DFT results

When the reaction [C7H18NO2Si]* + Ru(tmm)(CO)3 → [C7H18NO2Si]Ru(tmm)(CO)2* + CO (Ru(tmm)(CO)3 = tricarbonyl(trimethylenemethane)ruthenium) at a full inhibitor layer of (3-aminopropyl)triethoxysilane (bound by APTES + H* → SiC7H18NO2* + C2H6O; 1.4 per nm²), less one molecule per cell, on amorphous SiO2 with 4.1×10¹⁴ OH/cm² (1.45 nm² cell, gas at 10 Pa) is calculated with transition-state theory on ωB97M-V//r2SCAN+rVV10 (remark: not checked against measurements; an unconfirmed saddle; one patch of a glass that a learned potential made; the slab has a lower form; with estimated vibrations), the log10 of the net rate per site in s⁻¹, ignoring competing reactions (150 °C) is -19.8, the log10 of the net rate per site in s⁻¹, ignoring competing reactions (250 °C) is -16.4 and the log10 of the net rate per site in s⁻¹, ignoring competing reactions (350 °C) is -14.0.